First-principles data

HfMoNb (I4mm)
functional: r²SCAN
DOS within ~0.2 eV of E<sub>F</sub>: 1.255 states/eV per atom
mean magnitude of the group velocity on the Fermi surface: 3.398 10⁵ m/s
energy relative to the P4/nmm phase: -4.96 meV per atom

Fe<sub>3</sub>Ir<sub>3</sub>Pd (Cmcm), using the Ir<sub>3</sub>Fe<sub>3</sub>Ni cell parameters
functional: r²SCAN
DOS within ~0.4 eV of E<sub>F</sub>: 0.830 states/eV per atom
maximum local spin moment: 2.992 μ_B

Ba<sub>3</sub>C<sub>3</sub>N<sub>3</sub>Rh (P6<sub>3</sub>/m), 8 GPa
functional: PBEsol
computed minimum direct energy gap: 1.208 eV

LaMg<sub>2</sub>Si<sub>2</sub> (P4/mmm)
functional: PBEsol
atomic volume: 21.1 Å³/atom